Computed values

Compound; Symmetry; Case; Functional; Remark; Result
NiRh₃; Pmmm; (110) face, thickness t = 6.5 Å; v2-sregTM; doubtful; E_vac − EF 5.09 eV
Ag₅In₃; Amm2; -; PET-OMat-S (machine-learned potential); -; V/N 19.9 Å³/atom